Simulation summary

PdPtSi (Pm), substitutional Co impurity at the Pt site (site 1 of 3), 1 of 12 replaced
functional: PBEsol
density of states N(E) averaged over approximately EF ± 0.4 eV: 0.287 states/eV per atom

ScSeCl (Pmmn), two-dimensional crystal, 1-layer slab
functional: PET-MAD-S 1.6+D3(BJ) (machine-learned potential)
cleavage energy Ecl: 0.25 J m-2

NiMo2Ti3 (P4/mmm)
functional: HSE06
density of states N(E) averaged over approximately EF ± 0.4 eV: 0.857 states/eV per atom

Mg3Pd2AuGa3 (P-62m), neutral Au-on-Ga antisite, 27-atom cell
functional: r2SCAN
average outward displacement of the defect's nearest neighbors: 0.017 Å
maximum change in position of a host atom: 0.196 Å

Fe2LaSi, thin (11-20)-oriented layer, about 8 Å thick, orientation given in the ordered crystal's axes, with nickel in place of the outermost iron
functional: r2SCAN
density of states N(E) averaged over approximately EF ± 0.2 eV: 0.705 states/eV per atom
spin polarisation of the electronic states near the Fermi level: -23.78 %
largest local magnetic moment (spin contribution): 2.424 μB

AuTi, thin (100)-oriented layer, t ≈ 14 Å, outermost Au atoms replaced with Ag
functional: HSE06
remark: doubtful
work function Φ: 4.15 eV

CsIBr2 (R-3m), (11-20) surface, 6.4 Å film
functional: WC
electron affinity: 4.10 eV

RbPO3 (P21/c)
functional: HSE06
calculated energy band gap: 7.00 eV

TiW2AlC2 (P63/mmc)
functional: PBEsol
density of states N(E) averaged over approximately EF ± 0.4 eV: 0.418 states/eV per atom

Ge3Si (R-3), neutral Ge vacancy, simulation box of 64 atoms
functional: HSEsol
density of states N(E) averaged over approximately EF ± 0.4 eV: 0.122 states/eV per atom

Al2Ni3Ca (P6/mmm), substitutional Sr impurity at the Ca site, 1 of 6 replaced
functional: vdW-DF3-opt2
density of states N(E) averaged over approximately EF ± 0.4 eV: 0.448 states/eV per atom

TiWCu, (100) film, about 8 Å thick (on the ordered crystal's own axes)
functional: r2SCAN
work function Φ: 3.88 eV

Rh2NiGa3 (P4/mmm), (110) surface, 8.5 Å film
functional: SG4
remark: doubtful: it includes the strain energy of another functional's geometry
γ_surf: 1.43 J m-2

Si3Ge2Sn (I-4m2)
functional: WC
remark: doubtful: it includes the strain energy of another functional's geometry
ΔEf: 0.07 eV atom⁻¹

In5AgNi2Pd2 (P3m1), neutral In vacancy (site 4 of 5), simulation box of 30 atoms
functional: LDA
density of states N(E) averaged over approximately EF ± 0.4 eV: 0.459 states/eV per atom

ScIn3Al4N8 (C2), P substituting for N (site 1 of 4), 1 in 16
functional: r2SCAN
cell length a: 6.740 Å
unit cell dimension b: 9.238 Å
c-axis lattice parameter: 6.730 Å
average of the 2 shortest interatomic distances from the doping site: 2.247 Å
ΔV_atom/V_atom: 3.893 %